cubic LuAl3 [Pm-3m], Lu antisite on the Al site (Lu_Al) | PBEsol + dilute-defect thermodynamics (remark: not checked against measurements) | effective formation energy at 300 °C in the stoichiometric crystal 2.07 eV | E_f^eff (300 °C, 0.2 at.% excess Al) 3.67 eV | E_f^eff (300 °C, 0.2 at.% excess Lu) 0.00 eV
tetragonal Mo5Si3 [I4/mcm], Mo_Si antisite paired with an Si interstitial, most stable configuration found | r²SCAN + dilute-defect thermodynamics (remark: not checked against measurements) | effective formation energy at 300 °C in the stoichiometric crystal 5.60 eV | E_f^eff (300 °C, 0.2 at.% excess Mo) 5.17 eV | E_f^eff (300 °C, 0.2 at.% excess Si) 6.24 eV
RuAl [Pm-3m], Ru on Al's site | RPBE + dilute-defect thermodynamics (remark: not checked against measurements; uses lower magnetic states in which it wasn't relaxed) | effective formation energy at 300 °C in the stoichiometric crystal 1.06 eV | E_f^eff (300 °C, 0.2 at.% excess Al) 2.11 eV | E_f^eff (300 °C, 0.2 at.% excess Ru) 0.00 eV
tetragonal ZrAl3 [I4/mmm], Zr self-interstitial (Zr_i), D0_23 phase, most stable open-site configuration found, dumbbells excluded | r²SCAN + dilute-defect thermodynamics (remark: not checked against measurements) | effective formation energy at 300 °C in the stoichiometric crystal 3.71 eV | E_f^eff (300 °C, 0.2 at.% excess Al) 5.29 eV | E_f^eff (300 °C, 0.2 at.% excess Zr) 2.47 eV
rhombohedral CaSi2 [R-3m], Si antisite on the Ca site (Si_Ca) | RPBE + dilute-defect thermodynamics (remark: not checked against measurements) | effective formation energy at 300 °C in the stoichiometric crystal 1.62 eV | E_f^eff (300 °C, 0.2 at.% excess Ca) 4.05 eV | E_f^eff (300 °C, 0.2 at.% excess Si) 0.40 eV
cubic LuAl2 [Fd-3m], Al self-interstitial (Al_i), in an interstitial hole (non-split), lowest formation energy among the sites found | RPBE + dilute-defect thermodynamics (remark: not checked against measurements) | effective formation energy at 300 °C in the stoichiometric crystal 3.75 eV | E_f^eff (300 °C, 0.2 at.% excess Al) 3.26 eV | E_f^eff (300 °C, 0.2 at.% excess Lu) 4.23 eV
hexagonal Al3Zr4 [P6/mmm], Zr antisite on the Al site (Zr_Al) | RPBE + dilute-defect thermodynamics (remark: not checked against measurements) | effective formation energy at 300 °C in the stoichiometric crystal 1.42 eV | E_f^eff (300 °C, 0.2 at.% excess Al) 2.84 eV | E_f^eff (300 °C, 0.2 at.% excess Zr) 0.00 eV
cubic CaAl2 [Fd-3m], Al self-interstitial (Al_i), Al–Al dumbbell centered on the Al lattice site, lowest-energy dumbbell identified | RPBE + dilute-defect thermodynamics (remark: not checked against measurements) | effective formation energy at 300 °C in the stoichiometric crystal 2.85 eV | E_f^eff (300 °C, 0.2 at.% excess Al) 2.46 eV | E_f^eff (300 °C, 0.2 at.% excess Ca) 3.42 eV
tetragonal Al3Ru2 [I4/mmm], vacancy on the Al sublattice (V_Al), site point group 4mm, Wyckoff multiplicity 4 | r²SCAN + dilute-defect thermodynamics (remark: this method missed its lab check on diffusion in compounds; uses lower magnetic states in which it wasn't relaxed) | effective formation energy at 300 °C in the stoichiometric crystal 2.34 eV | E_f^eff (300 °C, 0.2 at.% excess Al) 3.08 eV | E_f^eff (300 °C, 0.2 at.% excess Ru) 1.60 eV
hexagonal WAl5 [P6322], W antisite on the Al site (W_Al), 6-fold Wyckoff position with .2. symmetry | RPBE + dilute-defect thermodynamics (remark: not checked against measurements) | effective formation energy at 300 °C in the stoichiometric crystal 2.00 eV | E_f^eff (300 °C, 0.2 at.% excess Al) 3.29 eV | E_f^eff (300 °C, 0.2 at.% excess W) 0.34 eV
HfSi [Pnma], Hf on Si's site | PBEsol + dilute-defect thermodynamics (remark: not checked against measurements) | effective formation energy at 300 °C in the stoichiometric crystal 5.10 eV | E_f^eff (300 °C, 0.2 at.% excess Hf) 0.41 eV | E_f^eff (300 °C, 0.2 at.% excess Si) 8.11 eV
orthorhombic HfSi2 [Cmcm], Hf_Si antisite paired with an Si interstitial, most stable configuration found | r²SCAN + dilute-defect thermodynamics (remark: not checked against measurements) | effective formation energy at 300 °C in the stoichiometric crystal 6.36 eV | E_f^eff (300 °C, 0.2 at.% excess Hf) 5.10 eV | E_f^eff (300 °C, 0.2 at.% excess Si) 6.99 eV
orthorhombic Ni2Si [Pnma], Ni antisite on the Si site (Ni_Si) | r²SCAN + dilute-defect thermodynamics (remark: not checked against measurements) | effective formation energy at 300 °C in the stoichiometric crystal 0.87 eV | E_f^eff (300 °C, 0.2 at.% excess Ni) 0.00 eV | E_f^eff (300 °C, 0.2 at.% excess Si) 3.47 eV
hexagonal YAl3 [P63/mmc], Y antisite on the Al site (Y_Al) | r²SCAN + dilute-defect thermodynamics (remark: not checked against measurements) | effective formation energy at 300 °C in the stoichiometric crystal 2.98 eV | E_f^eff (300 °C, 0.2 at.% excess Al) 4.61 eV | E_f^eff (300 °C, 0.2 at.% excess Y) 0.00 eV
orthorhombic TiAl2 [Cmmm], Ti antisite on the Al site (Ti_Al), 2-fold site of point symmetry mmm, lowest such form found, a axis shorter than b axis | PBEsol + dilute-defect thermodynamics (remark: not checked against measurements) | effective formation energy at 300 °C in the stoichiometric crystal 1.11 eV | E_f^eff (300 °C, 0.2 at.% excess Al) 2.23 eV | E_f^eff (300 °C, 0.2 at.% excess Ti) -0.01 eV
hexagonal TaSi2 [P6222], Si self-interstitial (Si_i), in an interstitial hole (non-split), lowest formation energy among the sites found | PBEsol + dilute-defect thermodynamics (remark: not checked against measurements) | effective formation energy at 300 °C in the stoichiometric crystal 4.23 eV | E_f^eff (300 °C, 0.2 at.% excess Si) 3.17 eV | E_f^eff (300 °C, 0.2 at.% excess Ta) 5.30 eV
orthorhombic TiSi [Pnma], Si antisite on the Ti site (Si_Ti) | r²SCAN + dilute-defect thermodynamics (remark: not checked against measurements; uses lower magnetic states in which it wasn't relaxed) | effective formation energy at 300 °C in the stoichiometric crystal 3.70 eV | E_f^eff (300 °C, 0.2 at.% excess Si) 0.00 eV | E_f^eff (300 °C, 0.2 at.% excess Ti) 7.07 eV
orthorhombic TiSi2 [Fddd], vacancy on the Si sublattice (V_Si), a < b < c axis setting | RPBE + dilute-defect thermodynamics (remark: the same calculation in r2SCAN missed its lab check on diffusion in compounds) | effective formation energy at 300 °C in the stoichiometric crystal 2.33 eV | E_f^eff (300 °C, 0.2 at.% excess Si) 3.27 eV | E_f^eff (300 °C, 0.2 at.% excess Ti) 1.56 eV
orthorhombic Al3Ni5 [Cmmm], Ni self-interstitial (Ni_i), Ni-Ni dumbbell on Ni site, roughly along ⟨010⟩, a < b setting | RPBE + dilute-defect thermodynamics (remark: not checked against measurements) | effective formation energy at 300 °C in the stoichiometric crystal 3.35 eV | E_f^eff (300 °C, 0.2 at.% excess Al) 3.51 eV | E_f^eff (300 °C, 0.2 at.% excess Ni) 3.20 eV
VSi2 [P6222], Si on V's site | PBEsol + dilute-defect thermodynamics (remark: not checked against measurements) | effective formation energy at 300 °C in the stoichiometric crystal 3.26 eV | E_f^eff (300 °C, 0.2 at.% excess Si) 0.10 eV | E_f^eff (300 °C, 0.2 at.% excess V) 5.35 eV
orthorhombic AlCu3 [Pmmn], vacancy on the Al sublattice (V_Al), a < b setting | RPBE + dilute-defect thermodynamics (remark: the same calculation in r2SCAN missed its lab check on diffusion in compounds) | effective formation energy at 300 °C in the stoichiometric crystal 1.29 eV | E_f^eff (300 °C, 0.2 at.% excess Al) 1.48 eV | E_f^eff (300 °C, 0.2 at.% excess Cu) 1.10 eV
trigonal Al3Cu2 [P-3m1], vacancy on the Al sublattice (V_Al), crystallographic orbit of multiplicity 1, site-symmetry group -3m. | RPBE + dilute-defect thermodynamics (remark: the same calculation in r2SCAN missed its lab check on diffusion in compounds) | effective formation energy at 300 °C in the stoichiometric crystal 0.31 eV | E_f^eff (300 °C, 0.2 at.% excess Al) 0.32 eV | E_f^eff (300 °C, 0.2 at.% excess Cu) 0.31 eV
tetragonal W5Si3 [I4/mcm], vacancy on the W sublattice (V_W), site point group -42m, Wyckoff multiplicity 4 | RPBE + dilute-defect thermodynamics (remark: the same calculation in r2SCAN missed its lab check on diffusion in compounds) | effective formation energy at 300 °C in the stoichiometric crystal 0.36 eV | E_f^eff (300 °C, 0.2 at.% excess Si) 0.00 eV | E_f^eff (300 °C, 0.2 at.% excess W) 0.49 eV
tetragonal NbAl3 [I4/mmm], Nb self-interstitial (Nb_i), tI8 (D0_22) structure, in an interstitial hole, non-split, lowest formation energy among the sites found | r²SCAN + dilute-defect thermodynamics (remark: not checked against measurements) | effective formation energy at 300 °C in the stoichiometric crystal 7.31 eV | E_f^eff (300 °C, 0.2 at.% excess Al) 9.18 eV | E_f^eff (300 °C, 0.2 at.% excess Nb) 5.91 eV
RhSi [P213], interstitial Si, Si-Si dumbbell on Si's site, lowest such form found | r²SCAN + dilute-defect thermodynamics (remark: not checked against measurements) | effective formation energy at 300 °C in the stoichiometric crystal 5.54 eV | E_f^eff (300 °C, 0.2 at.% excess Rh) 6.62 eV | E_f^eff (300 °C, 0.2 at.% excess Si) 4.41 eV
tetragonal Zr2Si [I4/mcm], Zr antisite on the Si site (Zr_Si) | r²SCAN + dilute-defect thermodynamics (remark: not checked against measurements; uses lower magnetic states in which it wasn't relaxed) | effective formation energy at 300 °C in the stoichiometric crystal 3.47 eV | E_f^eff (300 °C, 0.2 at.% excess Si) 5.98 eV | E_f^eff (300 °C, 0.2 at.% excess Zr) 0.00 eV